Crystal; Case; Method; Remark; Removal energy (at the easiest site found, with any ligands taken from the surface) [eV]
W(100) + 10.0 F/nm² (adsorbed on the bare surface); removal of one surface atom as WF6(g), 0.80 nm² cell; rev-vdW-DF2//r2SCAN+rVV10; "not checked against measurements; an upper bound; r2SCAN+rVV10's magnetism here may be an artefact"; 8.00